DFT results

We ran optB88-vdW//rev-vdW-DF2 on the reaction Rh(CH2CHCH2)3* + O* → Rh(CH2CHCH2)2* + CH2CHCH2O* on Rh(111) precovered with 5.7 CO per nm² (1.57 nm² cell) (remark: the same calculation in rev-vdW-DF2 missed its lab check on clean surfaces' barriers; an adsorbed state may be short-lived; the barrier may be too low, as DFT didn't follow the whole path; DFT didn't follow the whole path) and found that its reaction barrier referenced to the separately adsorbed reactants is 1.51 eV. We ran rev-vdW-DF2 on the reaction CH2CHCH2* + O* → CH2CHCH* + OH* on Ir(100) (remark: this method missed its lab check) and found that its reaction barrier referenced to the separately adsorbed reactants is 0.89 eV. When the reaction Ru(acac)2(CO)2* + H* → Ru(acac)(CO)2* + Hacac* on Ru(0001) precovered with 7.5 H per nm² (1.59 nm² cell, Hacac: acetylacetone (enol), acac: acetylacetonate) is calculated with rev-vdW-DF2 (remark: this method missed its lab check on clean surfaces' barriers; only an estimate, as no saddle converged), the reaction barrier referenced to the separately adsorbed reactants is 1.54 eV.